HISS run on N2 interstitial in amorphous InGaZnO4, at a site beside a void where it rests at charge 0 as an N2 molecule, with N bonded to In at 2.54 Å, and N bonded to no metal, Fermi level at the conduction band minimum, against N2 gas (remark: a learned potential made the glass; not checked against measurements; without dispersion; one site in one model) finished: formation energy (charge 0) = 1.45 eV
optB88-vdW//rev-vdW-DF2 run on atomic Cu adsorbed on Al-terminated θ-CuAl2(001) (remark: the same calculation in rev-vdW-DF2 missed its lab check; the surface itself rearranges) finished: formation energy (against Cu(s)) = 0.36 eV
HISS run on O-site F dopant in amorphous InGaZnO (In/Ga/Zn = 1/1/2), at an O site originally bonded to Zn at 1.92 Å, Zn at 1.95 Å, In at 2.11 Å, Fermi level at the conduction band minimum, against ½F2 and ½O2 (remark: a learned potential made the glass; not checked against measurements; one site in one model) finished: formation energy (charge +1) = -0.67 eV
r2SCAN+rVV10//rev-vdW-DF2 run on Hf(cyclo[CCHCHCHCH]) adsorbed on Hf/N-terminated HfN(100) (remark: the same calculation in rev-vdW-DF2 missed its lab check; the program warned about an electronic state) finished: formation energy (against Hf(s), CH4(g) and H2(g)) = 5.89 eV
optB88-vdW//rev-vdW-DF2 run on silicon adatom on the (111) surface of rhodium (remark: the same calculation in rev-vdW-DF2 missed its lab check) finished: formation energy (against SiH4(g) and H2(g)) = -1.37 eV
rev-vdW-DF2 run on W(110) with adsorbed WO(OH) (remark: this method missed its lab check) finished: formation energy (against W(s), H2O(g) and H2(g)) = -2.11 eV
DD-PBE0 run on N on O's site in amorphous In-Ga-Zn oxide (In:Ga:Zn = 1:2:1), at an O site originally bonded to Ga at 1.84 Å, Zn at 1.88 Å, Ga at 1.88 Å, Fermi level at the conduction band minimum, against ½N2 and ½O2 (remark: a learned potential made the glass; not checked against measurements, and a related check on crystals missed; a single hole may be bound too weakly; one site in one model; may include the glass's own relaxation) finished: formation energy (charge 0) = 4.32 eV
HSE06 run on O interstitial in amorphous In-Zn-O (In:Zn = 2:1), at a site where it rests at charge 0 as a peroxide ion, with O bonded to In at 2.26 Å, In at 2.31 Å, In at 2.34 Å, and O bonded to In at 2.22 Å, In at 2.33 Å, Zn at 2.47 Å, Fermi level at the conduction band minimum, against ½O2 (remark: a learned potential made the glass; not checked against measurements, and a related check on crystals missed; one site in one model) finished: formation energy (charge 0) = 0.54 eV, formation energy (charge -2) = -0.71 eV
DD-PBE0 run on self-trapped holes (a peroxide at charge +2) in amorphous Ga2O3, on atoms within a few Å of an O site at the top of the valence band, originally bonded to Ga at 1.78 Å, Ga at 1.78 Å, Fermi level at the conduction band minimum, against the perfect film (remark: a learned potential made the glass; not checked against measurements, and a related check on crystals missed; one site in one model) finished: formation energy (charge +2) = 6.41 eV
HISS run on missing O atom near the interface of a SiO2 film on Si(110), 2.6 Å into the amorphous SiO2 from interface 2, at a site bonded to 2 Si, Fermi level at the VBM of Si, against O2 molecules (remark: one site in one model; not checked against measurements) finished: formation energy (charge 0) = 5.42 eV
rev-vdW-DF2 run on Ti(CH3C(CH3)O) adsorbed on Si-terminated C54-TiSi2(111) (remark: this method missed its lab check) finished: formation energy (against Ti(s), CH4(g), H2O(g) and H2(g)) = 0.64 eV
HSE06 run on an O vacancy in amorphous In-Ga-Zn oxide (In:Ga:Zn = 4:2:3), mean over 4 sites with 3 In + 1 Zn around the O site, Fermi level at the conduction band minimum, against ½O2 (remark: a learned potential made the glass; not checked against measurements; some of its traps are shallow in r2SCAN, and may ionise in a larger cell) finished: formation energy (charge 0) = 3.31 eV